Crystal, Symmetry, Functional, Remark, Formation energy [eV atom⁻¹], experiment
Cd3Sn3Bi2AsSb3, No. 8, PET-OMAD-S (machine-learned potential), -, 0.06, -
chalcopyrite MgGeP2, -, DFT (r2SCAN), -, -0.40, -
CdZnS2, No. 8, DFT (r2SCAN), -, -0.90, -
NaIF6, No. 148, DFT-PBEsol, -, -1.90, -
TiO2, I4/mmm, DFT (r2SCAN), -, -3.19, "TiO2 (rutile, P42/mnm): formation enthalpy = -944 kJ/mol (298 K)"
Ag4SrSb2, No. 166, DFT-PBEsol, -, -0.32, -
Ti3MoSi2, No. 42, DFT-PBEsol, -, -0.69, -
H4NI, P4/nmm, r²SCAN+D3(BJ), -, -0.56, H4NI (Fm-3m): formation enthalpy = -201.4 kJ/mol (298 K)
Ba2In2O5, No. 46, DFT-PBEsol, -, -2.13, -
TiRh2Zn, No. 47, DFT (r2SCAN), -, -0.82, -
W2RuPt, No. 139, DFT-PBEsol, -, -0.18, -
Zr2Ta3Nb3O12, P1, DFT-PBEsol, -, -2.71, -
MnCdCl2, No. 12, DFT (r2SCAN), -, -1.05, -
NbSe2Br2, P-1, SevenNet-l3i5+D3(BJ) (machine-learned potential), -, -0.86, -
WGeSi, No. 189, PET-OMat-S (machine-learned potential), -, 0.30, -
BaBi, No. 12, SG4, -, -0.83, -
Zr3Pt3GeSi2, No. 44, DFT (r2SCAN), -, -1.14, -
ScInS2, No. 194, PBEsol+D3(BJ)-ATM, -, -1.46, -
ScMgPt2Al, No. 119, hybrid DFT (HSE06), -, -0.97, -
Na3TaSe2S2, Fmm2, r²SCAN+D3(BJ)-ATM, -, -1.24, -
Ti2PtNiCu2Al2, No. 115, WC, doubtful: it includes the strain energy of another functional's geometry, -0.61, -
Ge4MgSSe4, No. 160, MACE-MPA-0 (machine-learned potential), -, -0.41, -
SrMnCuP2, I-4m2, DFT (r2SCAN), not the ground state; doubtful, -0.82, -
ZrHfRu, No. 107, DFT (LDA), doubtful: it includes the strain energy of another functional's geometry, -0.44, -